{"formula": "tetragonal HfZrAg", "sg": "P4/mmm", "xc": "HSE06 hybrid DFT", "average DOS within approximately ±0.2 eV of the Fermi level [states/eV per atom]": 0.348}
{"formula": "tetragonal TiV3", "sg": "P4/nmm", "xc": "r²SCAN+rVV10", "average DOS within approximately ±0.2 eV of the Fermi level [states/eV per atom]": 1.635}
{"formula": "Pt2Zn4AlSi", "case": "(11-20) film, about 10 Å thick (on the ordered crystal's own axes)", "xc": "SOGGA", "remark": "doubtful", "average DOS within approximately ±0.2 eV of the Fermi level [states/eV per atom]": 0.270}
{"formula": "orthorhombic V2TiO5", "sg": "Cmcm", "case": "(001) surface, 14.6 Å film", "xc": "DFT (PBEsol)", "average DOS within approximately ±0.2 eV of the Fermi level [states/eV per atom]": 0.727, "spin polarisation in the vicinity of the Fermi level [%]": 99.38}